Calculated properties

Cu₅Y₁₂Sb in Immm by DFT-r2SCAN -> calculated band gap 0.0 eV
Ra₂PbAs₂O₈ in R-3m by HSE06 with spin-orbit coupling -> offset of the lowest direct bandgap above the fundamental bandgap (HSE06 hybrid functional with spin–orbit interaction) 0.15 eV, Eg(HSE06) − Eg(HSE06+SOC) 0.48 eV
NbZr₃C₂N₂ in R-3m by DFT-r2SCAN -> formation energy from the elements -1.3 eV per atom
Ga₅Pd₂Sc₅ in Immm by DFT-r2SCAN -> V/N 18 Å³ per atom
In₂MgAg₂S₅ in C222₁ by DFT-r2SCAN -> V/N 24 Å³ per atom
TcAs₄ in P-1 by DFT-r2SCAN -> magnetic moment per atom 0.0 μ_B/atom
Pd₃Ca₂ in Immm, (001) facet by DFT-r2SCAN -> work function Φ 2.1 eV
SnZnAg₂TeSe₃ in Cm by r2SCAN+rVV10 -> volumetric mass density 5.83 g/cm3, energy above the convex hull of competing phases 62 meV/atom, E_coh 3.10 eV per atom